First-principles data

revTPSS run on As1 Na3 S2 Se2 in P21 finished: hole effective mass (harmonic mean over directions) = 0.849 m0
r²SCAN+rVV10 run on indium aluminum gallium selenide (In3AlGa2Se6) in Cm (remark: doubtful: it relaxed to a cell whose proportions differ from the given one's by over 8%) finished: hole effective mass (harmonic mean over directions) = 0.315 m0
DFT (PBEsol) run on Al2 As4 Ga3 In1 N2 in Cm finished: hole effective mass (harmonic mean over directions) = 0.503 m0, modulus of rigidity (Hill average) = 48.03 GPa, Young's modulus (Voigt–Reuss–Hill average) = 122.8 GPa, highest Γ-point phonon frequency of the simulation cell = 684.3 cm⁻¹, E_mix (ref. Al2InGa3As6 and Al2InGa3N6, both P31m) = 112.7 meV/atom, Poisson's ratio (Voigt–Reuss–Hill average) = 0.278
vdW-DF-C09 run on magnesium tin bromide (MgSn2Br6) in P-31m finished: hole effective mass (harmonic mean over directions) = 0.471 m0